First-principles data

- underdense amorphous InGaZnO₄ of density 5.53 g/cm³, O atom (bonded to 1 Ga and 2 Zn; 2.79 Å from the defect) at an O vacancy holding one H (charge +1; as H on metal; the missing O was bonded to 1 In and 2 Ga; nearest metals Ga at 1.8 Å, Ga at 1.8 Å, In at 2.2 Å, Zn at 3.4 Å and In at 3.4 Å): DFT (r2SCAN) (remark: such values missed their lab check; a learned potential made the glass) quadrupole coupling C_Q of ¹⁷O 5.36 MHz, field-gradient asymmetry η 0.56